a-InGaZnO4 (cooling rate 3 K/ps), nearest metal to an H on metal at an O vacancy holding two H (charge 0) | HSE06 on r²SCAN geometries (remark: such values missed their lab check; a learned potential made the glass; some sites include a lasting rearrangement of the glass) | size of the quadrupole coupling C_Q of ⁷¹Ga (mean over 5 sites where that is Ga) 21.4 MHz | size of the quadrupole coupling C_Q of ⁷¹Ga (lowest of 5 sites where that is Ga) 13.1 MHz | size of the quadrupole coupling C_Q of ⁷¹Ga (highest of 5 sites where that is Ga) 33.7 MHz | scatter (1σ) of the size of the quadrupole coupling C_Q of ⁷¹Ga (over 5 sites where that is Ga) 8.4 MHz